First-principles data

[PBEsol on HSE06 geometries] β-Ga₂O₃, vacancy–fluorine defect pair (V_Ga–F_O), charge -1, spin 1/2, on the Ga site with 4 O at a mean 1.84 Å and the O site with 3 Ga at a mean 1.91 Å, about Cs symmetry, nucleus: Ga with 4 O at 1.83 to 1.87 Å, 3.23 Å from the atom with the most spin, mean of 2 alike (remark: the isotropic part lacks core polarization): A_iso(⁶⁹Ga) = -4.19 MHz, anisotropic part (A∥ − a_iso)/2 of the ⁶⁹Ga hyperfine interaction = 0.39 MHz
[r2SCAN-D4//ωB97X-D3(BJ)] gaseous VCl3(NMe2), name: trichloro(dimethylamido)vanadium (remark: not checked against measurements; the double hybrid and the other functionals disagree): AIE = 7.94 eV
[rev-vdW-DF2] conversion of surface-bound Me-amd and CH₃OH into surface-bound HMe-amd and CH₃O on iridium (111), HMe-amd: N,N'-dimethylacetamidine, Me-amd: N,N'-dimethylacetamidinate (remark: not checked against measurements): reaction energy with each species adsorbed separately = 0.30 eV
[RPBE] the Al vacancy on Al-terminated D022 Al3Ta(001), ideal cut, lowest-energy termination (remark: the same calculation in r2SCAN missed its lab check on pure metals' adatoms; this ideal face wouldn't be stable in equilibrium): hopping barrier = 0.45 eV
[r2SCAN+rVV10] GaN in the wurtzite structure, (0001) film, εxx = εyy = +1%: average AIM (Bader) charge of Ga = 1.67 e, average AIM (Bader) charge of N = -1.67 e
[B3LYP-D4/C-PCM] the aqueous cleavage of the Si-C bond of SiF3-CH3 (a cluster model of a low-k organosilicate) by water (helped by NH3), 3 further explicit waters, etchant at 1 mol/L, associative path (remark: this method missed its lab check): ΔG(lower → upper point) at T = 25 °C using the barrier-determining pair from ωB97M-V = 159.1 kJ mol⁻¹
[r2SCAN+rVV10] H₂ on bare, buckled-dimer Si₀.₅Ge₀.₅(100) with p(2×2) periodicity, undissociated, 0.82 molecules/nm² (remark: one random arrangement of the alloy): shortest adsorbate-surface H(ads)···Si(surf) contact (non-bonded) = 3.34 Å, largest H-H bond length change, adsorbed minus free molecule = 0.005 Å
[r2SCAN + spin-orbit coupling + Boltzmann transport with a constant mean free path] SrBi3 (Pm-3m), r2SCAN structure (remark: the same calculation in r2SCAN missed its lab check; without dispersion, so weakly bound layers or chains may lie too far apart): ordinary Hall coefficient for ωcτ ≪ 1 at 295 K (RH < 0 for electrons) = 2.97 ×10⁻¹⁰ m³/C
[DFT (LDA)] oxygen-deficient Al-doped rutile TiO₂ (2 Ti-site Al and 1 O vacancy in 8 f.u.), single SQS, zero stress, space group Cm, ideal rutile axes with a ≤ b (remark: the same calculation in PBEsol on the r2SCAN+rVV10 structure missed its lab check): optical dielectric constant along the a axis = 5.82, optical dielectric constant along the b axis = 5.82, optical dielectric constant along the c axis = 6.39
[transition-state theory on r2SCAN+rVV10 (no better than guessing on published processes)] Cu(111) (clean) vs. a-SiO₂ (4.1 OH nm⁻²), initial uptake of Hf(NO3)4 after the inhibitor butanethiol (100 Pa; a layer with a one-molecule gap in each cell wherever it stays), precursor partial pressure 10 Pa (remark: this method missed its lab check on sticking probabilities; first steps on ideal surfaces, not a film's selectivity; one patch of a glass that a learned potential made; the slab has a lower form; this approach missed its lab check on selectivity; uptake on Cu(111) is rough): log10(R_Cu(111)/R_SiO₂) for uptake at 250 °C = -9.5
[DFT (LDA)] Hf₀.₅Zr₀.₅O₂ (polar orthorhombic, Pca2_1) co-doped with La on 12.5% and Ce on 6.25% of cation sites, with charge-compensating vacancies on 3.12% of the O sublattice, stress-free, one Hf₁₃Zr₁₃La₄Ce₂O₆₂ SQS, monodomain, 1 = long axis, 3 = polarization direction with fluorite as the nonpolar reference (remark: not checked against measurements; the polar phase is strongly distorted): d33 = -1.4 pm/V, d31 = 0.4 pm/V, d32 = -1.1 pm/V, d15 = 2.8 pm/V, d24 = 6.9 pm/V, clamped-film piezoelectric coefficient d33,f along c = -1.73 pm/V
[LC-ωPBE-D3(BJ)/SMD//B3LYP-D4] Ge-H oxidation of GeF₃-H by HO₂⁻(aq), 3 extra explicit H2O, [etchant] = 1 M, multistep oxidation pathway (remark: this method missed its lab check; no saddle was found, so a constrained structure stands in for it; in ωB97M-V/SMD it lies below a neighboring minimum, so is no barrier from that side): Gibbs free energy of the first transition state (Ge-O bond formation) relative to the separated reactants at 25 °C = 29.2 kJ mol⁻¹
[ωB97X-D3(BJ)] gaseous GeCl2I⁻, singlet, anion of: dichloroiodogermyl radical: centre-to-ligand Ge–Cl distance = 2.279 Å, r(Ge-I) = 2.665 Å, θ(Cl–Ge–Cl) = 97 degrees, ∠Cl–Ge–I = 97 degrees
[r2SCAN-D4/SMD//B3LYP-D4] the aqueous cleavage of the Ge-H bond of Ge(GeH3)2F-H (a cluster model of germanium) by OH⁻, 3 further explicit waters, etchant at 1 mol/L, associative path (remark: this method missed its lab check; the change with temperature is unreliable; rough, as its top isn't a saddle; ωB97M-V's barriers for Ge and SiGe are far above those from measured etch rates): log10 of the pseudo-first-order Eyring rate constant per bond in s⁻¹ at 80 °C and 1 mol/L etchant = -1.5
[DFT-r2SCAN] amorphous InGaZnO₄ generated with a cooling rate of 270 K/ps, In atom (bonded to 6 O; 2.65 Å from the defect) at interstitial H (charge -1; as a hydroxyl; nearest metals Zn at 2.6 Å, In at 2.7 Å, In at 2.7 Å, In at 2.7 Å and In at 2.9 Å) (remark: not checked against measurements; a learned potential made the glass; it may ionize in a larger cell; metals trap two of the electrons, and in HSE06 such forms are almost never as stable as charge +1; without the cell's charged background, about 0.2 eV higher per unit of positive charge; with the core hole its sign may differ): In 1s binding energy shift in the initial-state approximation, relative to the In mean in the pristine film = -0.14 eV, defect-induced initial-state shift in the In 1s binding energy of the same atom = 0.10 eV
[DFT-r2SCAN] RuSi(110) slab (Pm3̄m), 16.5 Å slab model cleaved across an interlayer gap of 2.06 Å, relaxed with (1×1) periodicity, each face ending in Ru and Si atoms: work function φ = 4.98 eV
[RPBE] Co(0001)-supported Ti4 cluster, adsorption only, no surface reaction (remark: the same calculation in r2SCAN+rVV10 missed its lab check; its magnetic state differs between methods): energy of the heaped or upright form less the flat-lying form = 2.13 eV
[DFT-r2SCAN] amorphous mixed oxide of indium, gallium and zinc in the atomic proportions 1:3:6, O atom (bonded to 1 In, 2 Ga and 1 Zn at 1.86 to 2.46 Å), quenched sample no. 4, free of defects (remark: such values missed their lab check; a learned potential made the glass): ¹⁷O QCC (C_Q) = 2.61 MHz, electric field gradient asymmetry parameter = 0.28
[r2SCAN+rVV10] clean NiAl(110), surface Al atom (bonded to 6 Ni and 4 Al, and to I of the adsorbate; level with the adsorbate-free surface's top heavy atom; one of 2 alike) beside reacted TiI4 (split into I3Ti (on Ni) and I (on Al and Ni)), coverage = 1.08/nm2 (remark: other products may be lower): d_min(Al–Ni) = 2.42 Å, maximum Al–Ni bond length = 2.56 Å, smallest bond length d(Al–Al) = 2.86 Å, d_max(Al–Al) = 2.92 Å, length of the Al-I bond to the adsorbed species = 2.95 Å
[ωB97M-V/SMD//B3LYP-D4] first transition state in the aqueous cleavage of the Ge-Si bond of Ge(OSiH3)(SiH3)2-SiH3 (a cluster model of SiGe under its native oxide) by OH⁻, 3 further explicit waters, etchant at 1 mol/L, associative path; at this point: Ge-O forms and H transfer: Ge-Si Wiberg bond order (bond to the leaving group) = 0.96, intrinsic atomic orbital (IAO) charge on the Ge center = 0.31 e, IAO charge on the leaving Si = 0.43 e, Wiberg bond order (WBO) of the forming germanium–oxygen bond = 0.12
[detailed balance with unit sticking on rev-vdW-DF2] CpH on the Al/Sc-terminated Al₃Sc(111) surface (remark: this method missed its lab check on binding energies): log10 of the rate constant for desorption in s⁻¹ at 200 °C = 5.1, log10 of the rate constant for desorption in s⁻¹ at 300 °C = 7.3, log10 of the rate constant for desorption in s⁻¹ at 400 °C = 8.8
[transition-state theory on rev-vdW-DF2//r2SCAN+rVV10] bare ruthenium(0001), reaction [C4H9S]* + MoCl5 → Cl* + [C4H9S]MoCl4 at a full inhibitor layer of butanethiol (bound by BuSH → C4H9S* + ½ H2; 5.7 per nm²), 1.57 nm² slab cell, gas phase at 10 Pa (remark: not checked against measurements; each molecule is taken to wait as the bound ion; from a constrained structure, not a true saddle; the adsorbed precursor is ionized, so this holds only at about one per cell; the separated products may be too high; the top may be a constrained point on the way into the layer; with estimated vibrations): log10 of net reaction events per site per second at 250 °C, disregarding competing reactions = -14.6, log10 of net reaction events per site per second at 400 °C, disregarding competing reactions = -11.6, log10 of net reaction events per site per second at 550 °C, disregarding competing reactions = -9.6
[optB86b-vdW on r2SCAN geometries] Zr (P6₃/mmc), copper interstitial (Cuᵢ) (remark: not checked against measurements): heat of solution of Cu from bulk copper = 1.53 eV
[harmonic transition-state theory on RPBE//rev-vdW-DF2] the reaction SiH4* → SiH3* + H* on Mo(110) precovered with 10.7 O per nm², 1.12 nm² cell (remark: the layer has a lower arrangement that the search missed; any barrier to entering the layer is left out): base-10 logarithm of the reaction probability per incident gas molecule at 300 °C, if not blocked by the layer = -8.1